Calculated properties

r²SCAN+rVV10 predicts that the reaction MoO2(acac)2 → MoO(acac)2* + O* (with further changes of bonds; MoO2(acac)2 = bis(acetylacetonato)dioxomolybdenum) on bare TiSi2(001) in the C54 phase (surface cell area 1.57 nm²) (remark: other bonds change too; the slab has a lower form) has a Bader charge of the reacting Mo atom at the transition state of 1.42 e and a Bader charge of the reacting O atom at the transition state of -1.44 e. ωB97M-V//ωB97X-D3(BJ) predicts that the gas-phase dissociation InMe2(OSiMe3)⁺ → InMe2 + OSiMe3⁺ (rearranged) (remark: not checked against measurements) has a dissociation energy at 0 K of 1.63 eV. r²SCAN+rVV10 predicts that tricarbonyl(trimethylenemethane)ruthenium adsorbed on amorphous MoO3 with 4.1 OH/nm² (model of the native oxide on Mo) (surface cell area 1.46 nm²) (remark: not checked against measurements; one patch of a glass that a learned potential made) has an E_ads of the molecule (negative = bound) of -0.77 eV. ωB97M-V/C-PCM//B3LYP-D4 predicts that HF2⁻-mediated Si–O bond scission in the SiO2 model cluster Si(OSiH3)F2-OSiH3 in water (microsolvated by 3 extra waters, 1 mol/L etchant, associative route, not the most favorable path found) (remark: this method missed its lab check) has an activation free energy at 25 °C (largest rise from the reactants or any earlier minimum) of 33.0 kJ mol⁻¹. PBEsol on HSE06 geometries gives the F_i–V_Ga center in wurtzite gallium nitride (charge +1, spin 3/2, about C3v symmetry, nucleus: N with 3 Ga at 1.92 to 1.93 Å, with the most spin, mean of 3 alike) (remark: a state with opposed spins is lower; the ground state is unsure) a ¹⁴N isotropic hyperfine coupling constant of 8.47 MHz, a dipolar hyperfine coupling T of ¹⁴N (A∥ = A_iso + 2T) of 11.5 MHz, a ¹⁴N quadrupole coupling constant e²qQ/h of 3.37 MHz and a spin-up minus spin-down electron count in the atom's Voronoi cell of 0.753 electrons. DD-PBE0 on HSE06 geometries predicts that the F_i–F_i center in alpha-quartz silica (charge -1, spin 1/2, about C1 symmetry, nucleus: Si with 2 F at 1.66 to 1.70 Å and 4 O at 1.68 to 1.85 Å, 1.85 Å from the atom with the most spin) (remark: this charge is never the stable one; HSE06, which gave the structure, may spread the hole too far; the isotropic part lacks core polarization) has an isotropic ²⁹Si hyperfine parameter A_iso of 20.3 MHz and a ²⁹Si dipolar hyperfine coupling T (A∥ = a_iso + 2T) of 0.18 MHz. r²SCAN predicts that a Ga atom (neighbours O at 1.87, 1.88 and 1.97 Å; nearest metal Zn at 3.06 Å; 1.84 Å from the defect) with the most spin in its sphere at an O vacancy (charge +1; the missing O was bonded to 1 In, 1 Ga and 2 Zn; nearest metals Ga at 1.8 Å, Zn at 1.9 Å, In at 2.5 Å, Zn at 2.8 Å and Ga at 3.6 Å) in a-InGaZnO4 obtained at a quenching rate of 3 K ps⁻¹ (remark: a learned potential made the glass; it may ionize in a larger cell; this form is never the stable one in HSE06) has a s-projected atomic spin population (PAW sphere) of 0.123 electrons, a np↑ − np↓ within the atomic PAW sphere of 0.084 electrons and a nd↑ − nd↓ in the atom's PAW sphere of 0.007 electrons. scalar-relativistic Hartree-Fock gives a two-atom system of uncharged S and W in free space (lowest state identified, atoms colliding head-on, vs. initial relative kinetic energy) (remark: not checked against measurements; lacks spin-orbit coupling, which matters here) a closest-approach distance at 1 eV of 1.797 Å, a closest-approach distance at 3 eV of 1.712 Å, a closest-approach distance at 10 eV of 1.549 Å, a closest-approach distance at 30 eV of 1.335 Å, a closest-approach distance at 100 eV of 1.062 Å and a closest-approach distance at 300 eV of 0.820 Å.